| Crystal | Space group | Method | ΔE_mix vs. F-43m CdS and F-43m CdTe [meV/atom] |
|---|---|---|---|
| cubic Cd4Te3S | P-43m | Stillinger-Weber (force field) | 23.63 |
| cubic Cd4TeS3 | P-43m | LDA | 30.85 |